DFT results

1. tetragonal Ag2MgAsSe4 in #82: r²SCAN+rVV10 (remark: elastically unstable) density 5.00 g/cc